[LDA] CdAl2SnO6 (P-6m2) (remark: doubtful: the cell is unstable against strain in DFT): C11 = -161.6 GPa, C12 = 651.0 GPa, C13 = 77.07 GPa, C33 = 154.0 GPa, C44 = 24.51 GPa
[PET-MAD-S 1.6 (machine-learned potential)] La2SnN2S2 (P-6m2): C11 = 156.5 GPa, C12 = 69.09 GPa, C13 = 36.46 GPa, C33 = 226.2 GPa, C44 = -34.01 GPa
[PBE] BaCdOS (R3m) (remark: doubtful: the cell is unstable against strain in DFT): C11 = -273.3 GPa, C12 = 386.4 GPa, C13 = 24.14 GPa, C33 = 64.00 GPa, C44 = -98.80 GPa
[SevenNet-l3i5 (machine-learned potential)] TlLaTa2O7 (P4/mmm): C11 = 237.8 GPa, C12 = 14.18 GPa, C13 = 49.52 GPa, C33 = 106.2 GPa, C44 = -17.14 GPa
[MACE-MPA-0+D3(BJ) (machine-learned potential)] ZnSn3O4 (P4mm) (remark: doubtful: the cell is unstable against strain in DFT): C11 = 89.78 GPa, C12 = 69.38 GPa, C13 = 19.79 GPa, C33 = 25.20 GPa, C44 = -14.07 GPa
[vdW-DF-C09] L12 Nb3Si (remark: doubtful: the cell is unstable against strain in DFT): C11 = 119.6 GPa, C12 = 222.6 GPa, C44 = 78.39 GPa
[SevenNet-0 (machine-learned potential)] ScHF (F-43m): C11 = 61.85 GPa, C12 = 59.23 GPa, C44 = -1011 GPa
[MACE-MPA-0 (machine-learned potential)] Ni3Au3Sn2 (P-6m2): C11 = 100.9 GPa, C12 = 101.7 GPa, C13 = 110.2 GPa, C33 = 173.1 GPa, C44 = 38.72 GPa